H-covered NbN(100) at a coverage of 15.5 H atoms/nm², starting from the clean surface, reaction H(g) → H(surface), in-plane supercell area: 0.78 nm2 | RPBE//r²SCAN+rVV10 (remark: not checked against measurements; a rebuilt layer, which a real surface needn't reach) | average reaction energy from zero to this coverage: -2.31 eV
initially bare 4H-SiC(11$\bar{2}$0) after adsorption of 29.8 H per nm², reaction 1/2 H2(g) → H(surface), in-plane supercell area: 1.07 nm2 | HSE06//r²SCAN+rVV10 (remark: r2SCAN+rVV10 missed its lab check on metals; a rebuilt layer, which a real surface needn't reach) | average reaction energy from zero to this coverage: -0.66 eV | incremental reaction energy, averaged from 22.4 per nm² up to this coverage: -0.14 eV